First-principles data

r2SCAN predicts that substitutional Al on W sites at the (114)[1-10] symmetric tilt grain boundary of C11b-WSi₂ (0.82 nm² per solute atom) (remark: not checked against measurements) has a FS segregation energy of the solute from a substitutional site in bulk WSi₂, minimum-energy site on either fracture surface (negative = bound) of -3.55 eV.